Calculated properties

Compound; System; Functional; Remark; Quadrupole coupling C_Q of ¹⁷O [MHz]
InGaZnO₄ in the amorphous phase; "O atom (bonded to 1 In and 3 Zn; 2.80 Å from the defect) at interstitial H (charge +1; as a hydroxyl; nearest metals Ga at 2.5 Å, Zn at 2.5 Å, Zn at 2.5 Å, Zn at 2.6 Å and Ga at 3.0 Å)"; LAK on r2SCAN geometries; "such values missed their lab check; a learned potential made the glass"; 3.24